* interstitial O near SiO2 on Si-strained Si0.75Ge0.25(110), 0.3 Å into the amorphous SiO2 from interface 1, bonded to 2 Si at charge 0: r²SCAN (remark: one site in one model; shallow levels aren't counted; the defect moves or rebonds away from this site) charge state with the lowest formation energy at every Fermi level in the Si0.75Ge0.25 gap 0.00 e